2H-copper indium oxide / LDA / lattice constant a 3.277 Å / lattice constant c 11.43 Å / density 6.574 g/cm³ / mean distance to the nearest neighbour 1.894 Å
MgZnSi₂O₆ (Cm), +1% (100) biaxial strain / LDA / volume 9.9 Å³/atom
BST50 (Amm2), uniaxial strain ∥ [001]: +0.75% / PET-MAD-S 1.6 (machine-learned potential) / volume 12.5 Å³/atom
InAlP2 (R3m), at 8 GPa / PBE / volume 21.6 Å³/atom
MnPtNi₂ (P2/m) / SevenNet-0 (machine-learned potential) / lowest optical phonon at the zone centre (negative if imaginary) 37.86 cm⁻¹
In₅P₄As (R3m), -1.5% (0001) biaxial strain / PBE / strain normal to the (0001) plane 0.841 %
LaPdGa2 (Cmmm), -3% uniaxial strain along [001] / MACE-MPA-0 (machine-learned potential) / energy relative to the unstrained cell 3.560 meV/atom / uniaxial stress, positive in tension -1.643 GPa
Ca₂Br₃Cl (Pm), uniaxial strain ∥ [001]: -1.2% / r²SCAN / longest distance from Cl to its first shell of neighbours 2.765 Å / mean transverse strain 0.504 %